First-principles data

We ran HISS on V_Ga + H near the interface of an amorphous Al2O3 film on amorphous InGa3Zn2O8 (distance from interface 1 into the amorphous InGa3Zn2O8: 2.2 Å) (remark: one site in one model; shallow levels aren't counted; the defect moves or rebonds away from this site; includes a wider rearrangement of the stack) and found that its q(EF = E_VBM), a-InGa3Zn2O8 is 2 e and its charge state of lowest formation energy at the conduction band minimum of amorphous InGa3Zn2O8 is -2 e.